{"formula": "H transfer from adsorbed H2O2 to adsorbed acac, giving Hacac* + OOH*, on Pt(111)", "case": "Hacac: acetylacetone (enol), acac: acetylacetonate", "xc": "harmonic transition-state theory on optB88-vdW//rev-vdW-DF2", "remark": "the same calculation in rev-vdW-DF2 missed its lab check on barriers; a lower minimum lies just before the saddle", "log₁₀(k1/s⁻¹), forward step, per site with θ = 1 for each adsorbed reactant, T = 200 °C": 12.8, "log₁₀(k1/s⁻¹), forward step, per site with θ = 1 for each adsorbed reactant, T = 300 °C": 12.6, "log₁₀(k1/s⁻¹), forward step, per site with θ = 1 for each adsorbed reactant, T = 400 °C": 12.5}
{"formula": "clean (0001) surface of ruthenium", "case": "C atom (bonded to 3 H and C; one of 4 alike) of intact adsorbed Hf(OEt)4, coverage 0.63 per nm²", "xc": "PBEsol ΔSCF on r2SCAN+rVV10 geometries", "remark": "not checked against measurements", "core-level C 1s binding-energy shift (relative to C bonded to 3 H and C in gaseous Hf(OEt)4, after adding the adsorbate-free surface's work function) [eV]": -0.93}
{"formula": "aqueous reaction H10F2N4Si4 (SMILES F[Si]1(F)N[SiH2]N[SiH2]N[SiH2]N1) + H2O → SiF2(OH)(NHSiH2NHSiH2NHSiH2NH2)", "case": "undissociated molecules at 1 mol/L in pure water, no explicit solvent", "xc": "DLPNO-CCSD(T)/CBS//B3LYP-D4 plus ωB97M-V/SMD solvation", "remark": "checked against only a few measurements", "Gibbs free energy of reaction at 25 °C [kJ mol⁻¹]": -15.2}
{"formula": "aqueous-phase scission of the aluminum–nitrogen bond in AlCl2(H2O)-NH2 (a molecular model for AlN) by H3PO4", "case": "3 further explicit waters, etchant at 1 mol/L, a path on which the metal first binds the new group", "xc": "PBE0-D3(BJ)/SMD//B3LYP-D4", "remark": "this method missed its lab check; includes the metal's uptake of water; the metal may hold too few waters", "ΔGPC relative to isolated reactants (T = 25 °C) [kJ mol⁻¹]": -53.5}
{"formula": "substitutional Cu at the Al site of the Σ5 (210)[001] symmetric tilt grain boundary in CsCl-type RuAl", "case": "one solute atom per 1.19 nm²", "xc": "r²SCAN", "remark": "not checked against measurements", "energy change on moving the solute from a substitutional site in bulk RuAl to the most stable segregation site [eV]": -0.51}
{"formula": "amorphous phase of In-Ga-Zn-O with 1:1:2 cation stoichiometry", "case": "90 O atoms, defect-free, quenched sample 8", "xc": "r²SCAN", "remark": "not checked against measurements; a learned potential made the glass", "average initial-state O 1s binding energy shift of the 10 atoms bonded to 2 In and 2 Zn, relative to the average over all O atoms [eV]": -0.10, "average initial-state O 1s binding energy shift of the 5 atoms bonded to 3 In and 1 Zn, relative to the average over all O atoms [eV]": -0.17, "mean initial-state ΔEB(O 1s) of the 8 atoms bonded to 1 In, 1 Ga and 1 Zn (vs. mean of all O) [eV]": -0.22, "mean initial-state ΔEB(O 1s) of the 14 atoms bonded to 1 In, 1 Ga and 2 Zn (vs. mean of all O) [eV]": 0.21, "average initial-state O 1s binding energy shift of the 3 atoms bonded to 1 In and 2 Zn, relative to the average over all O atoms [eV]": -0.65, "average initial-state O 1s binding energy shift of the 4 atoms bonded to 1 In and 3 Zn, relative to the average over all O atoms [eV]": 0.27}
{"formula": "bilayer van der Waals heterostructure of CdCl2 on HfSe2 in the antiparallel AbC AcB configuration", "case": "sites lettered from the bottom, anions in capitals, strained to a common lattice", "xc": "optB86b-vdW", "remark": "not checked against measurements", "valence-band maximum (VBM) vs. vacuum above the slab [eV]": -5.638, "CBM energy referenced to the top-surface vacuum level [eV]": -5.048}
{"formula": "ZnF2(110)", "case": "ligand transfer F* + AlCl(CH3)2 → Cl* + AlF(CH3)2, which hands Cl to a top Zn atom (originally bonded to 5 F; already with 1 Cl in place of as many F), 1.65 nm² cell", "xc": "ωB97M-V//r2SCAN+rVV10", "remark": "not checked against measurements; other bonds change too", "reaction energy from the separated reactants to the adsorbed products, before desorption [eV]": -1.78}
{"formula": "LaCl3(10-10) slab", "case": "reaction LaBr* + 2 Cl* → La vacancy + LaCl2Br(g) at a top La atom (originally bonded to 8 Cl), 1.96 nm² cell", "xc": "RPBE//r2SCAN+rVV10", "remark": "not checked against measurements", "energy change on desorption of the etch product [eV]": 2.21}
{"formula": "a single Ta adatom on Au(111) under 3% of biaxial tension", "xc": "transition-state theory on PBEsol", "remark": "not checked against measurements; the adatom is metastable, as it's lower once it enters or rearranges the surface; the prefactor is assumed, and may be tenfold off", "site-exchange rate per path with a top-layer atom, 25 °C [s⁻¹]": 1.9e+11}
{"formula": "monoclinic hafnium(IV) oxide", "case": "pair made of a substitutional Ta impurity at the Hf site and a substitutional Sc impurity at the Hf site (TaHf–ScHf), charge -1, spin 1/2, about C1 symmetry, nucleus: O with 3 Hf at 2.13 to 2.25 Å and 1 Ta at 2.18 Å, 2.18 Å from the atom with the most spin", "xc": "PBEsol on HSE06 geometries", "isotropic hyperfine parameter a for ¹⁷O [MHz]": 1.21, "A_dip(¹⁷O) (A∥ = A_iso + 2A_dip) [MHz]": -4.25, "Voronoi spin population of the atom [electrons]": 0.045}
{"formula": "amorphous Ga2O3", "case": "Ga atom (bonded to 5 O at 1.87 to 2.16 Å), defect-free, quenched sample 7", "xc": "r2SCAN with semicore states", "remark": "such values missed their lab check; a learned potential made the glass", "gallium-71 quadrupolar coupling C_Q [MHz]": -21.9}